Simulation summary

| crystal | theory | remark | result |
|---|---|---|---|
| a-Al$_{0.5}$Si$_{0.28}$Y$_{0.22}$O$_{0.998}$N$_{0.428}$ | r2SCAN | a learned potential made the glass | DC dielectric constant 10.6 |
| amorphous Si72La28 oxynitride with 16% N | r2SCAN | a learned potential made the glass | calculated energy gap including band tails 3.81 eV |
| a-Ge$_{10}$Sb$_{28}$Se$_{52}$S$_{10}$ | r²SCAN with HSE06's shift | a learned potential made the glass | real part of the refractive index at 1550 nm 2.852 |
| amorphous Al55B45 oxide | r²SCAN+rVV10 | a learned potential made the glass | density 2.654 g/cc; Young's modulus (Y) 103 GPa; mean cation coordination number 3.96; mean bond distance 1.661 Å; energy of formation from the elements -2.89 eV atom⁻¹ |